Simulation summary

| Crystal | Case | Theory | Remark | Zero-point correction to the activation barrier (from the adsorbed state) [eV] | Zero-point correction to the transition-state energy (relative to the separated reactants) [eV] | Zero-point correction to the adsorption energy before reaction [eV] | Zero-point correction to the reaction energy (from the separated reactants to the separated products) [eV] |
|---|---|---|---|---|---|---|---|
| α-cristobalite SiO$_2$(101) with 4.9 × 10¹⁴ NH$_2$ cm⁻² | etch step (*O)Si(OH)3 + H2O(g) → *OH + Si(OH)4(g) (H2O breaking the last Si-O back bond; once the site has reacted with 2 H2O), 1.63 nm² cell | r2SCAN+rVV10 | the surface is metastable, as it has a lower form | -0.07 | 0.07 | 0.14 | 0.04 |